Simulation summary

Formula & Space group & System & Method & Lowest optical-branch frequency at the BZ center (negative for an imaginary mode) [cm-1] \\
\hline
tetragonal Li₂SnGeSe₄ & I4̄2m & - & AM05 & -52.06 \\
tetragonal NiPd₅Si₃ & I4̄m2 & - & PBEsol & 80.99 \\
Sb4SSeTe4 & Cm & - & PET-MAD-S 1.6+D3(BJ) (machine-learned potential) & 35.09 \\
triclinic C₃₄H₂₀F₄O₂ & P1̄ & P = 1.5 GPa & rVV10 & 62.20 \\